Computed values

Zr3Pt4Si4 [Immm] | r2SCAN meta-GGA | reflectivity (450 nm): 47 % | reflectivity (550 nm): 46 % | reflectivity (633 nm): 48 % | reflectivity (650 nm): 48 %
MgHfPdAu [F-43m] | r2SCAN meta-GGA | L* (CIELAB colour): 72 | CIELAB red-green coordinate a*: 5 | yellowness (b*): 10 | chroma C*: 11
Cm(OH)2Cl [P21/m] | r²SCAN shifted to the HSE06 gap | direct absorption onset at α = 1 μm⁻¹: 6.57 eV | calculated optical absorption onset relative to E_g: 0.17 eV | direct absorption onset at α = 10 μm⁻¹: 6.82 eV | direct optical absorption coefficient α at λ = 589 nm: 0.00 per μm | ideal PCE at 0.5 μm absorber thickness (direct transitions only): 0.0 %
LaGaBi2 [P6/mmm] | HSE06 hybrid DFT | calculated E_g: 0.0 eV
LiMg4V3O12 [I-42d] | r²SCAN shifted to the HSE06 gap | refractive index n (λ → ∞): 1.96 | electronic part of the relative permittivity (ε_el): 3.84 | RI at 589 nm: 2.01 | Δn(λ → ∞): 0.070 | birefringence at 589 nm: 0.077 | V_d: 27
MgSn [C2/m] | r2SCAN meta-GGA | volume-normalized absorption cross section of a small nanosphere in water (400–700 nm): 8.5 μm²/μm³ | volume-normalized absorption cross section of a small nanosphere in water (700–1350 nm): 3.8 μm²/μm³
BaSrMgF6 [P-31c] | r2SCAN meta-GGA | fluorine electric field gradient (V_zz): 2.33 ×10²¹ V/m² | quadrupole asymmetry parameter for fluorine: 0.52
Y4PdZn2Al [R-3m] | r2SCAN meta-GGA | bulk modulus B_0: 72 GPa